Within r2SCAN, Cs2EuO2 in P-1 is found to have a formation enthalpy of -1.97 eV per atom.
Within r2SCAN+U, FeZn3O4 in Pca21 is found to have a formation enthalpy of -1.62 eV per atom.
Within r2SCAN, IrMg3O5 in P21/m (spin polarisation off) is found to have a formation enthalpy of -2.24 eV per atom.
Within r2SCAN+U, NiAu2ZrO4 in P4/mmm is found to have a formation enthalpy of -1.48 eV per atom.
Within r2SCAN+U, Cu3Lu5O12 in Pc is found to have a formation enthalpy of -2.66 eV per atom.
Within r2SCAN, Fe2Rh in P-3m1 is found to have a formation enthalpy of -0.19 eV per atom.
Within r2SCAN+rVV10, K3P11 in Pbcn is found to have a formation enthalpy of -0.37 eV per atom.
Within r2SCAN+rVV10, Nb3MnP4 in P-6m2 is found to have a formation enthalpy of -0.98 eV per atom.